{"formula": "CdHgZnSe3", "sg": "P3m1", "xc": "MACE-MPA-0 (machine-learned potential)", "elastic constant C44 [GPa]": 12.84, "Poisson's ratio (Hill average)": 0.346, "longitudinal speed of sound in a polycrystal [km/s]": 3.232, "transverse speed of sound in a polycrystal [km/s]": 1.567, "elastic Debye temperature [K]": 172.3}
{"formula": "V7Ge", "sg": "#139", "xc": "PET-OMat-S (machine-learned potential)", "elastic constant C44 [GPa]": 30.47, "Poisson's ratio (Hill average)": 0.398, "longitudinal speed of sound in a polycrystal [km/s]": 5.810, "transverse speed of sound in a polycrystal [km/s]": 2.388, "elastic Debye temperature [K]": 337.4}
{"formula": "PdCo4Mn", "sg": "#156", "xc": "PET-OMat-S (machine-learned potential)", "elastic constant C44 [GPa]": 72.29, "Poisson's ratio (Hill average)": 0.307, "longitudinal speed of sound in a polycrystal [km/s]": 5.753, "transverse speed of sound in a polycrystal [km/s]": 3.038, "elastic Debye temperature [K]": 445.9}
{"formula": "MnCu2Pt2", "sg": "#166", "xc": "PET-OMat-S (machine-learned potential)", "remark": "not the ground state", "elastic constant C44 [GPa]": 56.24, "Poisson's ratio (Hill average)": 0.312, "longitudinal speed of sound in a polycrystal [km/s]": 4.306, "transverse speed of sound in a polycrystal [km/s]": 2.251, "elastic Debye temperature [K]": 311.3}
{"formula": "GdCoIn5", "sg": "P4/mmm", "xc": "PET-OMat-S (machine-learned potential)", "elastic constant C44 [GPa]": 36.88, "Poisson's ratio (Hill average)": 0.253, "longitudinal speed of sound in a polycrystal [km/s]": 3.770, "transverse speed of sound in a polycrystal [km/s]": 2.168, "elastic Debye temperature [K]": 252.6}
{"formula": "Zn7SrO8", "sg": "#156", "xc": "rigid-ion Morse (force field)", "elastic constant C44 [GPa]": 30.11, "Poisson's ratio (Hill average)": 0.402, "longitudinal speed of sound in a polycrystal [km/s]": 5.345, "transverse speed of sound in a polycrystal [km/s]": 2.162, "elastic Debye temperature [K]": 312.4}
{"formula": "SnPdNiSr", "sg": "#187", "xc": "SevenNet-0 (machine-learned potential)", "elastic constant C44 [GPa]": 17.15, "Poisson's ratio (Hill average)": 0.282, "longitudinal speed of sound in a polycrystal [km/s]": 3.464, "transverse speed of sound in a polycrystal [km/s]": 1.910, "elastic Debye temperature [K]": 223.7}
{"formula": "Cu4Sc3", "sg": "#139", "xc": "MACE-MPA-0 (machine-learned potential)", "elastic constant C44 [GPa]": 51.49, "Poisson's ratio (Hill average)": 0.281, "longitudinal speed of sound in a polycrystal [km/s]": 4.892, "transverse speed of sound in a polycrystal [km/s]": 2.698, "elastic Debye temperature [K]": 351.4}
{"formula": "Mn2PdFeN", "sg": "#123", "xc": "MACE-MPA-0 (machine-learned potential)", "elastic constant C44 [GPa]": 78.88, "Poisson's ratio (Hill average)": 0.277, "longitudinal speed of sound in a polycrystal [km/s]": 5.511, "transverse speed of sound in a polycrystal [km/s]": 3.060, "elastic Debye temperature [K]": 444.5}
{"formula": "TiP", "sg": "Fm-3m", "xc": "GGA-PBEsol", "elastic constant C44 [GPa]": 55.70, "Poisson's ratio (Hill average)": 0.258, "longitudinal speed of sound in a polycrystal [km/s]": 7.781, "transverse speed of sound in a polycrystal [km/s]": 4.443, "elastic Debye temperature [K]": 595.7}
{"formula": "PuGe2", "sg": "#191", "xc": "MACE-MPA-0 (machine-learned potential)", "remark": "not the ground state", "elastic constant C44 [GPa]": 50.15, "Poisson's ratio (Hill average)": 0.377, "longitudinal speed of sound in a polycrystal [km/s]": 3.400, "transverse speed of sound in a polycrystal [km/s]": 1.510, "elastic Debye temperature [K]": 182.9}
{"formula": "Ru9Ir", "sg": "P-6m2", "xc": "PET-OMat-S (machine-learned potential)", "elastic constant C44 [GPa]": 150.0, "Poisson's ratio (Hill average)": 0.257, "longitudinal speed of sound in a polycrystal [km/s]": 6.352, "transverse speed of sound in a polycrystal [km/s]": 3.634, "elastic Debye temperature [K]": 500.6}